1. β-phase Ga2O3 (010) facet with a hydroxyl layer of 5.8 terminally bound and 5.8 bridge-bonded OH per nm², C atom (in CH2Ga; bonded to 2 H and Ga, and to Ga of the surface) of the adsorbed product of the step O-GaMe2* → O-Ga(CH2)* + CH4 (earlier: GaMe3 binds at O-H and loses Me as CH4), coverage 0.73 × 10¹⁴ cm⁻²: r²SCAN ΔSCF on r²SCAN+rVV10 geometries (remark: its lab check passed, but had no case like this; the product may have lower forms) binding energy E_b of the carbon 1s level with respect to the vacuum level of the surface without adsorbates (calibrated to one measured line) 288.21 eV
2. slab model of the tetragonal Hf0.5Zr0.5O2 (112) surface (P42/nmc, free-standing, 8 cation layers), indexed using lattice parameters 3.6, 3.6 and 5.2 Å, alternating planes of hafnium and zirconium, uptake of 3 HCl per 37 Å² cell on each face: r²SCAN+rVV10 (remark: not checked against measurements; it may have no barrier to the lower form; only metastable) surface energy (mean of both faces, relative to the crystal and free HCl at 0 K) -0.32 J/m², formation energy relative to monoclinic P21/c bulk and gas-phase HCl at 0 K 3.9 meV per cation, energy relative to the most stable structure found for this film 57 meV per cation
3. amorphous In-Ga-O with In:Ga = 3:1, Ga atom (bonded to 6 O at 1.97 to 2.08 Å), non-defective cell, melt-quench realization 7: r²SCAN with semicore states (remark: such values missed their lab check; a learned potential made the glass) C_Q (e²qQ/h) of ⁷¹Ga -15.8 MHz
4. gaseous Hf(OMe)4(SMe2), name: (dimethyl sulfide)tetramethoxohafnium: binary-encounter-Bethe (BEB) theory on Hartree-Fock orbitals with an ωB97M-V threshold (remark: not checked against measurements) electron-impact total ionization cross section (TICS) at 70 eV 30.0 Å², electron-impact total ionization cross section (TICS) at 100 eV 29.8 Å², electron-impact total ionization cross section (TICS) at 200 eV 24.3 Å², electron-impact total ionization cross section (TICS) at 500 eV 14.5 Å², electron-impact total ionization cross section (TICS) at 1000 eV 8.89 Å²
5. rock-salt MgO with 4 Sc for Mg and 2 Mg vacancies per 16 formula units, lowest-energy config. found, stress = 0, SG C2/m, pseudocubic a ≤ b ≤ c: r²SCAN+rVV10 (remark: this method missed its lab check) soft-mode frequency along the a axis 377 cm-1, frequency of the b-polarised soft phonon 377 cm-1, soft-mode frequency along the c axis 214 cm-1, ratio of the soft-mode dielectric strength to the ionic permittivity along a 0.12, b-axis soft-mode contribution normalized to the b-axis ionic dielectric constant 0.12, ratio of the soft-mode dielectric strength to the ionic permittivity along c 0.17
6. hydroxylated monoclinic HfO2(-111), with 2.3 terminal OH and 2.3 bridging OH per nm², C atom (in C4H11HfN2; bonded to 3 H and N; one of 3 alike) of the adsorbed product of the step O-Hf(NMe2)3* → O-Hf(NMe2)(NMeCH2)* + HNMe2 (earlier: Hf(NMe2)4 binds at O-H and loses NMe2 as HNMe2), coverage 0.76 per nm²: HSE06 ΔSCF on r²SCAN+rVV10 geometries (remark: not checked against measurements; the product may have lower forms) carbon 1s core-electron binding-energy shift relative to C bonded to 3 H and N in gaseous Hf(NMe2)4, averaged over 8 such atoms -0.33 eV
7. V2N in P-31m, boron hopping between interstitial positions, direction of maximum diffusivity, lying in (001), in 1 bar B2H6 + 1 bar H2, extrapolated from the dilute limit ignoring compound formation: r²SCAN+rVV10 + harmonic transition-state theory on rescaled r²SCAN geometries and vibrations (remark: not checked against measurements; the lowest interstitial has a host atom off its site, which may take a high barrier to reach; in the undisturbed crystal it would dissolve less, bind to vacancies more strongly and perhaps move faster; one saddle of the network is mostly a move of host atoms, with an assumed prefactor; beyond the dilute limit, so only a formal value) log10 P (permeability in atoms/m/s, T = 100 °C) -11.4, log10 P (permeability in atoms/m/s, T = 400 °C) 5.9, log10 P (permeability in atoms/m/s, T = 800 °C) 14.0
8. the reaction cyclo[CCCH2CH2CH(O)CCHCH]* → CHCHCCH(O)CH2CH2CC* on Ir(100): rev-vdW-DF2 breaking C–C bond length in the transition state 1.94 angstrom, magnitude of the TS imaginary frequency with the slab atoms held fixed 454 cm-1, q_ads(TS), net Bader charge -1.04 e, E_ZPE(TS) − E_ZPE(IS) -0.06 eV